{"compound": "HfCo2Ge", "space_group": "#225", "method": "r2SCAN", "magnetic moment per atom [μB/atom]": 0.50}